DFT results

| Crystal | Space group | Functional | Remark | Density of states within about 0.4 eV of the Fermi level [states/eV per atom] |
|---|---|---|---|---|
| Ga5AlN2As4 | Cm, no. 8 | GGA-PBEsol | doubtful: it relaxed to a cell whose proportions differ from the given one's by over 8% | 0.039 |